Relaxed structures from a DFT study of Na on Zn's site at the Zn core of the 30° Shockley partial in ZnSe (F-43m)

They can include metastable forms and reference structures, such as a clean host or a free molecule. Learned potentials proposed many of the starting structures, and made any amorphous part.

The defect in the perfect supercell (NaSe288Zn287, charge -1), relaxed in r2SCAN:
576
Lattice="20.8208 -19.63 0 20.8208 19.63 0 0 0 16.0279" pbc="T T T"
Se 20.82 -17.177 0.001
Zn 23.132 -16.36 0.001
Se 16.192 -13.898 0.001
Se 23.128 -13.908 0.001
Zn 18.506 -13.085 0.001
Zn 25.442 -13.089 0.001
Se 11.566 -10.628 0
Se 18.503 -10.631 0.001
Se 25.433 -10.639 0.003
Zn 13.879 -9.813 0
Zn 20.818 -9.816 0.001
Se 13.879 -7.359 0
Se 20.812 -7.363 0
Se 27.7 -7.367 0.025
Zn 9.255 -6.54 -0.001
Zn 16.192 -6.543 0
Zn 23.127 -6.545 0
Se 9.254 -4.087 0
Se 16.194 -4.09 0
Se 23.134 -4.091 0
Se 30.079 -4.093 0.004
Zn 4.626 -3.271 0
Zn 11.567 -3.269 0
Zn 18.509 -3.274 -0.001
Zn 25.454 -3.277 -0.002
Se 4.627 -0.818 0
Se 11.567 -0.818 0
Se 18.51 -0.822 -0.001
Se 25.451 -0.82 -0.001
Se 32.372 -0.758 0.025
Se 39.332 -0.817 0
Zn 6.939 0 0.001
Zn 13.882 0.001 0
Zn 20.824 -0.001 -0.001
Zn 27.768 -0.004 -0.002
Se 6.939 2.451 0.001
Se 13.882 2.45 0
Se 20.824 2.451 -0.001
Se 27.762 2.455 0
Se 34.701 2.469 0.002
Zn 9.255 3.272 0.001
Zn 23.137 3.271 -0.001
Zn 30.073 3.28 0
Zn 37.014 3.277 0.001
Se 9.253 5.719 0
Se 16.198 5.714 -0.001
Se 23.136 5.724 -0.001
Se 30.072 5.735 0
Zn 18.505 6.547 0
Zn 25.448 6.544 -0.001
Zn 32.387 6.547 0.001
Zn 11.569 6.554 0
Se 25.449 8.998 -0.001
Zn 13.907 9.8 0.04
Zn 20.816 9.816 0
Zn 27.759 9.818 -0.001
Se 20.831 12.269 -0.001
Se 27.764 12.272 -0.001
Zn 16.214 13.065 0.04
Zn 23.137 13.087 -0.002
Se 23.137 15.541 0
Zn 18.497 16.352 0
Zn 20.819 19.627 0.002
Se 13.985 12.193 0.16
Zn 19.66 -16.362 2.003
Se 19.66 -13.907 2.004
Se 26.604 -13.904 2.003
Zn 15.036 -13.084 2.005
Zn 21.973 -13.089 2.005
Se 15.034 -10.63 2.004
Se 21.969 -10.636 2.006
Se 28.919 -10.63 2
Zn 10.409 -9.812 2.003
Zn 17.348 -9.815 2.004
Zn 24.284 -9.818 2.005
Se 10.411 -7.358 2.003
Se 17.346 -7.361 2.004
Se 24.263 -7.365 2.013
Se 31.232 -7.353 1.998
Zn 33.575 -6.565 2.022
Zn 12.723 -6.541 2.003
Zn 19.66 -6.545 2.004
Zn 26.573 -6.543 2.021
Se 5.785 -4.087 2.003
Se 12.724 -4.088 2.003
Se 19.664 -4.092 2.003
Se 26.6 -4.088 2.008
Se 33.536 -4.094 1.998
Zn 8.097 -3.269 2.003
Zn 15.038 -3.271 2.003
Zn 21.98 -3.274 2.002
Zn 28.925 -3.277 1.994
Zn 35.849 -3.287 1.989
Se 1.16 -0.816 2.005
Se 8.097 -0.817 2.004
Se 15.038 -0.82 2.003
Se 21.979 -0.82 2.002
Se 28.914 -0.815 2.008
Se 35.855 -0.821 2
Zn 3.47 0.002 2.004
Zn 10.411 0.001 2.004
Zn 17.354 -0.004 2.002
Zn 24.295 -0.002 2.001
Zn 31.219 0.029 2.021
Zn 38.165 -0.007 2
Se 17.355 2.446 2.002
Se 3.471 2.455 2.004
Se 10.41 2.451 2.005
Se 24.293 2.453 2.002
Se 31.224 2.481 2.013
Se 38.169 2.452 2.003
Zn 5.784 3.275 2.003
Zn 12.725 3.271 2.004
Zn 19.666 3.271 2.002
Zn 26.607 3.271 2.002
Zn 33.544 3.278 2.005
Se 12.726 5.718 2.004
Se 19.667 5.722 2.001
Se 26.605 5.726 2.002
Se 33.542 5.734 2.006
Zn 15.049 6.514 2.017
Zn 21.978 6.544 2.002
Zn 28.916 6.548 2.003
Zn 8.1 6.55 2
Se 15.062 8.948 2.034
Se 21.981 8.996 2.001
Se 28.917 9.002 2.002
Zn 10.421 9.828 1.989
Zn 17.355 9.812 2.01
Zn 24.291 9.816 2.002
Se 17.405 12.261 2.034
Se 24.299 12.27 2.002
Zn 19.695 13.085 2.017
Zn 26.607 13.09 2.002
Se 19.671 15.541 2.004
Zn 21.978 16.359 2.004
Se 20.819 -17.178 4.007
Zn 23.131 -16.358 4.007
Se 16.19 -13.906 4.007
Se 23.133 -13.905 4.007
Zn 18.503 -13.089 4.008
Zn 25.448 -13.084 4.006
Se 11.565 -10.628 4.007
Se 18.502 -10.635 4.008
Se 25.447 -10.632 4.007
Zn 13.878 -9.813 4.007
Zn 20.816 -9.817 4.009
Zn 27.766 -9.812 4.003
Se 13.877 -7.36 4.006
Se 20.808 -7.364 4.01
Se 27.755 -7.36 4.008
Zn 9.256 -6.539 4.006
Zn 16.19 -6.543 4.006
Zn 23.12 -6.543 4.014
Zn 30.08 -6.547 3.997
Se 9.255 -4.086 4.007
Se 16.193 -4.091 4.006
Se 23.13 -4.089 4.009
Se 30.072 -4.089 4.006
Se 37.013 -4.095 4.003
Zn 4.628 -3.268 4.008
Zn 11.568 -3.269 4.007
Zn 18.509 -3.276 4.005
Zn 25.448 -3.271 4.008
Zn 32.392 -3.276 3.997
Se 4.629 -0.815 4.008
Se 11.568 -0.818 4.008
Se 18.51 -0.824 4.004
Se 25.444 -0.816 4.009
Se 32.383 -0.814 4.008
Se 39.326 -0.821 4.006
Zn 6.941 0.005 4.007
Zn 13.882 -0.001 4.007
Zn 20.823 -0.002 4.005
Zn 27.76 -0.001 4.008
Zn 34.699 -0.007 4.004
Se 13.883 2.449 4.008
Se 20.824 2.45 4.004
Se 6.941 2.457 4.007
Se 27.758 2.457 4.009
Se 34.698 2.453 4.007
Zn 9.255 3.278 4.007
Zn 16.201 3.256 4.011
Zn 23.136 3.271 4.004
Zn 30.068 3.285 4.014
Zn 37.011 3.267 4.006
Se 9.256 5.729 4.006
Se 16.208 5.7 4.017
Se 23.137 5.724 4.004
Se 30.07 5.738 4.01
Zn 18.515 6.537 4.01
Zn 25.448 6.544 4.005
Zn 32.385 6.547 4.008
Zn 11.573 6.551 4.005
Se 11.571 9 4.003
Se 18.522 8.987 4.011
Se 25.451 8.998 4.005
Zn 13.892 9.812 4.008
Zn 20.828 9.811 4.01
Zn 27.761 9.82 4.005
Se 13.891 12.261 4.041
Se 20.849 12.265 4.017
Se 27.766 12.273 4.005
Zn 16.2 13.077 4.007
Zn 23.151 13.088 4.011
Se 23.14 15.542 4.008
Zn 18.502 16.35 4.005
Zn 20.815 19.627 4.007
Zn 19.66 -16.362 6.01
Se 19.662 -13.906 6.01
Se 26.605 -13.903 6.01
Zn 15.034 -13.089 6.01
Zn 21.976 -13.088 6.01
Se 15.032 -10.634 6.01
Se 21.975 -10.634 6.01
Se 28.92 -10.63 6.01
Zn 10.409 -9.81 6.01
Zn 17.346 -9.817 6.01
Zn 24.291 -9.814 6.01
Se 10.411 -7.357 6.01
Se 17.341 -7.363 6.01
Se 24.285 -7.361 6.01
Se 31.225 -7.358 6.01
Zn 12.723 -6.541 6.01
Zn 19.653 -6.545 6.01
Zn 26.605 -6.544 6.01
Zn 33.543 -6.543 6.01
Se 5.788 -4.085 6.01
Se 12.724 -4.089 6.01
Se 19.661 -4.092 6.01
Se 26.602 -4.089 6.01
Se 33.539 -4.086 6.01
Zn 8.099 -3.267 6.01
Zn 15.038 -3.273 6.01
Zn 21.976 -3.271 6.01
Zn 28.922 -3.276 6.01
Zn 35.856 -3.284 6.01
Se 1.156 -0.818 6.01
Se 8.099 -0.814 6.01
Se 15.039 -0.822 6.01
Se 21.975 -0.818 6.01
Se 28.915 -0.817 6.01
Se 35.855 -0.822 6.01
Zn 3.467 0.001 6.01
Zn 10.412 0.005 6.01
Zn 17.356 -0.013 6.01
Zn 24.289 0.001 6.01
Zn 31.231 -0.002 6.01
Zn 38.166 -0.007 6.01
Se 17.361 2.436 6.01
Se 3.47 2.455 6.01
Se 10.412 2.456 6.01
Se 24.289 2.455 6.01
Se 31.227 2.458 6.01
Se 38.169 2.451 6.01
Zn 5.783 3.276 6.01
Zn 12.727 3.276 6.01
Zn 19.67 3.265 6.01
Zn 26.602 3.274 6.01
Zn 33.542 3.269 6.01
Se 12.727 5.725 6.01
Se 19.675 5.715 6.01
Se 26.603 5.729 6.01
Se 33.541 5.726 6.01
Zn 8.101 6.549 6.01
Zn 15.045 6.537 6.01
Zn 21.984 6.539 6.01
Zn 28.912 6.554 6.01
Se 15.049 8.984 6.01
Se 21.99 8.991 6.01
Se 28.916 9.007 6.01
Zn 10.42 9.82 6.01
Zn 17.358 9.81 6.01
Zn 24.298 9.815 6.01
Se 17.367 12.262 6.01
Se 24.311 12.268 6.01
Zn 19.672 13.082 6.01
Zn 26.616 13.092 6.01
Se 19.666 15.538 6.01
Zn 21.975 16.356 6.01
Se 20.819 -17.178 8.014
Zn 23.132 -16.359 8.014
Se 16.19 -13.906 8.013
Se 23.133 -13.905 8.014
Zn 18.503 -13.09 8.013
Zn 25.448 -13.085 8.014
Se 11.565 -10.628 8.013
Se 18.502 -10.635 8.013
Se 25.447 -10.632 8.014
Zn 13.878 -9.813 8.013
Zn 20.816 -9.818 8.012
Zn 27.766 -9.812 8.017
Se 13.877 -7.36 8.014
Se 20.808 -7.364 8.01
Se 27.755 -7.36 8.012
Zn 9.257 -6.539 8.015
Zn 16.19 -6.543 8.015
Zn 23.12 -6.544 8.006
Zn 30.08 -6.548 8.025
Se 9.255 -4.086 8.014
Se 16.193 -4.091 8.014
Se 23.13 -4.089 8.012
Se 30.072 -4.089 8.014
Se 37.013 -4.095 8.017
Zn 4.628 -3.268 8.013
Zn 11.568 -3.269 8.014
Zn 18.509 -3.276 8.015
Zn 25.448 -3.271 8.013
Zn 32.393 -3.277 8.025
Se 4.629 -0.815 8.013
Se 11.568 -0.818 8.013
Se 18.51 -0.824 8.016
Se 25.444 -0.816 8.012
Se 32.383 -0.814 8.012
Se 39.326 -0.821 8.014
Zn 6.941 0.005 8.013
Zn 13.882 -0.001 8.013
Zn 20.823 -0.003 8.016
Zn 27.76 -0.001 8.012
Zn 34.699 -0.007 8.017
Se 13.883 2.449 8.013
Se 20.824 2.45 8.016
Se 6.941 2.457 8.013
Se 27.758 2.457 8.012
Se 34.698 2.453 8.014
Zn 9.255 3.278 8.014
Zn 16.201 3.255 8.009
Zn 23.136 3.27 8.016
Zn 30.068 3.285 8.006
Zn 37.011 3.267 8.014
Se 9.256 5.729 8.014
Se 16.208 5.7 8.003
Se 23.137 5.724 8.017
Se 30.07 5.738 8.01
Zn 18.515 6.537 8.011
Zn 25.448 6.544 8.015
Zn 32.385 6.547 8.012
Zn 11.573 6.551 8.016
Se 11.571 9 8.017
Se 18.522 8.987 8.009
Se 25.451 8.998 8.016
Zn 13.892 9.812 8.012
Zn 20.828 9.811 8.011
Zn 27.761 9.82 8.016
Se 13.89 12.261 7.979
Se 20.849 12.265 8.004
Se 27.766 12.273 8.016
Zn 16.2 13.076 8.013
Zn 23.151 13.088 8.009
Se 23.14 15.542 8.013
Zn 18.502 16.35 8.016
Zn 20.815 19.627 8.014
Zn 19.66 -16.362 10.017
Se 19.66 -13.907 10.016
Se 26.605 -13.904 10.017
Zn 15.036 -13.084 10.016
Zn 21.973 -13.089 10.016
Se 15.034 -10.63 10.017
Se 21.969 -10.636 10.015
Se 28.919 -10.63 10.02
Zn 10.409 -9.812 10.017
Zn 17.348 -9.815 10.016
Zn 24.284 -9.818 10.015
Se 10.411 -7.358 10.018
Se 17.346 -7.361 10.017
Se 24.263 -7.365 10.008
Se 31.232 -7.353 10.023
Zn 33.575 -6.565 9.999
Zn 12.723 -6.541 10.018
Zn 19.66 -6.545 10.017
Zn 26.573 -6.543 10
Se 5.785 -4.087 10.017
Se 12.724 -4.088 10.018
Se 19.664 -4.092 10.018
Se 26.6 -4.087 10.012
Se 33.536 -4.094 10.023
Zn 8.097 -3.269 10.017
Zn 15.038 -3.271 10.018
Zn 21.98 -3.274 10.018
Zn 28.925 -3.277 10.027
Zn 35.849 -3.287 10.031
Se 1.16 -0.816 10.016
Se 8.097 -0.817 10.016
Se 15.038 -0.82 10.018
Se 21.979 -0.82 10.019
Se 28.913 -0.815 10.012
Se 35.855 -0.821 10.02
Zn 3.47 0.002 10.017
Zn 10.411 0.001 10.017
Zn 17.354 -0.004 10.019
Zn 24.295 -0.002 10.02
Zn 31.219 0.029 9.999
Zn 38.165 -0.007 10.02
Se 17.355 2.446 10.019
Se 3.471 2.455 10.016
Se 10.41 2.451 10.016
Se 24.293 2.453 10.019
Se 31.223 2.481 10.008
Se 38.169 2.452 10.017
Zn 5.784 3.275 10.018
Zn 12.724 3.271 10.017
Zn 19.666 3.271 10.019
Zn 26.607 3.271 10.018
Zn 33.544 3.278 10.015
Se 12.726 5.718 10.017
Se 19.667 5.722 10.02
Se 26.605 5.726 10.018
Se 33.542 5.734 10.015
Zn 15.049 6.514 10.003
Zn 21.978 6.544 10.019
Zn 28.916 6.548 10.017
Zn 8.1 6.55 10.02
Se 15.062 8.948 9.986
Se 21.982 8.996 10.019
Se 28.917 9.003 10.018
Zn 10.421 9.828 10.031
Zn 17.355 9.812 10.01
Zn 24.291 9.816 10.018
Se 17.405 12.261 9.986
Se 24.299 12.27 10.019
Zn 19.695 13.085 10.004
Zn 26.607 13.09 10.019
Se 19.671 15.541 10.017
Zn 21.978 16.359 10.017
Se 13.985 12.193 11.861
Se 20.82 -17.177 12.02
Zn 23.132 -16.36 12.02
Se 16.192 -13.898 12.019
Se 23.128 -13.908 12.019
Zn 18.506 -13.085 12.02
Zn 25.442 -13.089 12.02
Se 11.566 -10.628 12.021
Se 18.503 -10.631 12.02
Se 25.433 -10.639 12.018
Zn 13.879 -9.813 12.021
Zn 20.818 -9.816 12.02
Zn 27.752 -9.816 12.023
Se 13.879 -7.359 12.021
Se 20.812 -7.363 12.02
Se 27.7 -7.367 11.995
Zn 30.024 -6.564 12.026
Zn 9.255 -6.54 12.021
Zn 16.192 -6.542 12.021
Zn 23.127 -6.545 12.02
Se 9.254 -4.087 12.021
Se 16.194 -4.09 12.021
Se 23.134 -4.091 12.021
Se 30.079 -4.093 12.017
Se 37.017 -4.094 12.028
Zn 4.626 -3.271 12.021
Zn 11.567 -3.269 12.021
Zn 18.509 -3.274 12.021
Zn 25.454 -3.277 12.022
Zn 32.39 -3.217 12.025
Se 4.627 -0.818 12.02
Se 11.567 -0.818 12.021
Se 18.51 -0.822 12.021
Se 25.451 -0.82 12.021
Se 32.371 -0.758 11.995
Se 39.332 -0.817 12.02
Zn -0.001 -0.003 12.019
Zn 6.939 0 12.02
Zn 13.881 0.001 12.021
Zn 20.824 -0.001 12.022
Zn 27.768 -0.004 12.022
Zn 34.698 0.008 12.024
Se 6.939 2.451 12.02
Se 13.882 2.451 12.021
Se 20.824 2.451 12.022
Se 27.762 2.455 12.021
Se 34.701 2.469 12.018
Zn 9.255 3.272 12.019
Zn 16.197 3.268 12.022
Zn 23.137 3.271 12.022
Zn 30.073 3.28 12.021
Zn 37.014 3.277 12.02
Se 9.253 5.719 12.02
Se 16.198 5.714 12.022
Se 23.136 5.724 12.022
Se 30.072 5.735 12.02
Zn 18.505 6.547 12.021
Zn 25.448 6.544 12.021
Zn 32.387 6.547 12.02
Zn 11.569 6.554 12.021
Se 11.572 8.994 12.028
Se 18.508 8.996 12.022
Se 25.449 8.998 12.022
Zn 13.908 9.801 11.98
Zn 20.816 9.816 12.021
Zn 27.759 9.818 12.021
Se 20.831 12.269 12.022
Se 27.764 12.272 12.021
Zn 16.215 13.065 11.98
Zn 23.137 13.087 12.022
Se 23.137 15.541 12.021
Zn 18.496 16.352 12.021
Zn 19.672 -16.349 14.024
Se 19.665 -13.897 14.024
Se 26.585 -13.925 14.024
Zn 15.036 -13.084 14.024
Zn 21.978 -13.085 14.024
Se 28.873 -10.681 14.024
Se 15.035 -10.629 14.024
Se 21.971 -10.633 14.024
Zn 10.409 -9.812 14.024
Zn 17.349 -9.814 14.024
Zn 24.287 -9.816 14.024
Zn 31.181 -9.829 14.024
Se 10.411 -7.358 14.024
Se 17.346 -7.361 14.024
Se 24.275 -7.363 14.024
Se 31.019 -7.437 14.024
Zn 26.597 -6.55 14.024
Zn 12.723 -6.541 14.024
Zn 19.661 -6.545 14.024
Na 33.53 -6.535 14.025
Se 5.785 -4.088 14.024
Se 12.724 -4.088 14.024
Se 19.665 -4.092 14.024
Se 26.607 -4.093 14.024
Se 33.544 -3.866 14.024
Zn 8.097 -3.269 14.024
Zn 15.038 -3.271 14.024
Zn 21.981 -3.274 14.024
Zn 28.935 -3.284 14.024
Zn 35.853 -3.22 14.024
Se 1.155 -0.821 14.024
Se 8.097 -0.817 14.024
Se 15.038 -0.819 14.024
Se 21.98 -0.82 14.024
Se 28.922 -0.819 14.024
Se 35.887 -0.76 14.024
Zn 3.465 -0.006 14.024
Zn 10.41 0.002 14.024
Zn 17.354 -0.004 14.024
Zn 24.296 -0.003 14.024
Zn 31.235 0.01 14.024
Zn 38.191 0.026 14.024
Se 3.462 2.446 14.024
Se 17.355 2.446 14.024
Se 10.411 2.452 14.024
Se 24.293 2.452 14.024
Se 31.228 2.471 14.024
Se 38.181 2.478 14.024
Zn 5.775 3.259 14.024
Zn 12.725 3.276 14.024
Zn 19.666 3.273 14.024
Zn 26.607 3.271 14.024
Zn 33.544 3.278 14.024
Se 12.725 5.722 14.024
Se 19.665 5.724 14.024
Se 26.605 5.726 14.024
Se 33.543 5.734 14.024
Zn 8.078 6.515 14.024
Zn 21.976 6.545 14.024
Zn 28.916 6.548 14.024
Zn 15.039 6.55 14.024
Se 15.033 8.99 14.024
Se 21.979 8.997 14.024
Se 28.917 9.003 14.024
Zn 17.335 9.825 14.024
Zn 24.289 9.815 14.024
Se 17.354 12.274 14.024
Se 24.298 12.269 14.024
Zn 19.656 13.082 14.024
Zn 26.606 13.089 14.024
Se 19.665 15.539 14.024
Zn 21.972 16.354 14.024
Zn 27.752 -9.816 16.025
Zn 30.025 -6.565 16.023
Se 37.018 -4.094 16.02
Zn 32.391 -3.218 16.023
Zn 34.699 0.008 16.025
Zn 16.197 3.268 16.026
Se 11.572 8.994 16.02
Se 18.507 8.997 16.026
